DFT results

evGW0 from r²SCAN run on Ag₂GeMgTe₄ (space group I4̄2m, tetragonal) finished: least direct gap by evGW0 = 0.97 eV
r²SCAN run on Cd₅S₄Te (space group I4̄m2, tetragonal) finished: volume = 27 Å³ per atom
r²SCAN+rVV10 run on rock-salt argentous fluoride (space group Fm3̄m, cubic), neutral Ag monovacancy (VAg) finished: change of the net moment by a vacancy = 0.00 μB
HSE06 run on tetragonal Ruddlesden-Popper Hf₂O₇Sr₃ finished: calculated band gap = 5.3 eV
r²SCAN+U run on CaMo₂O₄ (space group Fd3̄m, cubic), (100) surface finished: adsorption energy of H on an anion = 0.44 eV
HSE06 run on rock-salt zinc monoxide finished: calculated band gap = 2.7 eV [lab value: ZnO (P63mc): band gap 3.2 eV (300 K)]
r²SCAN run on GeTi (space group Fm3̄m, cubic) finished: volume = 17 Å³ per atom
r²SCAN+rVV10 run on Ba₂BrCuO₂ (space group R3̄m, rhombohedral) finished: net moment = 0.0 μB per atom
band alignment (HSE06, as a correction to r²SCAN+rVV10) run on NdO₆RuSr₂ (space group C2/m, monoclinic), (111̄) surface (remark: from the mean of two faces 0.7 eV apart; about 1.4 eV less on a face of like energy; 4f levels left out) finished: barrier for electrons from InP by HSE06 at the most stable face = 1.63 eV
r²SCAN+rVV10 run on OsSc₂Zn (space group P4/mmm, tetragonal) finished: bulk modulus = 115 GPa
the study of adsorption in HSE06+D4 (starting from r²SCAN's structures) run on As₃SiZr₂ (space group P4̄m2, tetragonal), (001) surface finished: adsorption energy of H by HSE06+D4 = -0.53 eV
r²SCAN+rVV10 run on Hf₄N₃ (space group R3m, rhombohedral) finished: volume = 13 Å³ per atom
r²SCAN run on Ag₁₆Al₁₅SbSe₂₄Te₈ (space group P1, triclinic), (13̄2) surface finished: surface energy = 0.3 J/m²
r²SCAN+rVV10 run on Cu₄S₄Zr (space group I4̄2m, tetragonal) finished: bulk modulus = 85 GPa
r²SCAN+rVV10 run on C₃CsMnN₃S₃ (space group P2₁/c, monoclinic) finished: shear modulus = 7 GPa, Young's modulus = 19 GPa
r²SCAN run on AgCdInS₃ (space group I4̄2d, tetragonal) finished: density = 4.81 g/cm³, energy above competing phases = 3 meV/atom, cohesive energy = 3.17 eV/atom